Sc$_{3}$Rh$_{2}$Si$_{3}$ (space group Cmcm) by DFT-r2SCAN (remark: metallic, and in good metals electrons carry most of the heat) → ratio of bulk modulus to shear modulus 1.76, longitudinal sound velocity v$_{L}$ 6.77 km/s, speed of sound (transverse waves) 3.85 km/s, Debye sound velocity v$_{D}$ 4.27 km/s, Debye temperature (Θ$_{D}$) 498 K, minimum lattice thermal conductivity 1.2 W/mK
CaNi$_{4}$Bi$_{12}$ (space group Im$\bar{3}$) by r2SCAN+rVV10 (remark: metallic, and in good metals electrons carry most of the heat) → ratio of bulk modulus to shear modulus 2.98, longitudinal sound velocity v$_{L}$ 3.14 km/s, speed of sound (transverse waves) 1.51 km/s, Debye sound velocity v$_{D}$ 1.70 km/s, Debye temperature (Θ$_{D}$) 171 K, minimum lattice thermal conductivity 0.39 W/mK
AgUVO6 (space group P21/c) by DFT-r2SCAN → ratio of bulk modulus to shear modulus 2.05, longitudinal sound velocity v$_{L}$ 3.39 km/s, speed of sound (transverse waves) 1.84 km/s, Debye sound velocity v$_{D}$ 2.06 km/s, Debye temperature (Θ$_{D}$) 251 K, minimum lattice thermal conductivity 0.66 W/mK
Cu$_{2}$MgSiSe$_{2}$S$_{2}$ (space group C2) by DFT-r2SCAN → ratio of bulk modulus to shear modulus 2.53, longitudinal sound velocity v$_{L}$ 5.21 km/s, speed of sound (transverse waves) 2.65 km/s, Debye sound velocity v$_{D}$ 2.97 km/s, Debye temperature (Θ$_{D}$) 325 K, minimum lattice thermal conductivity 0.79 W/mK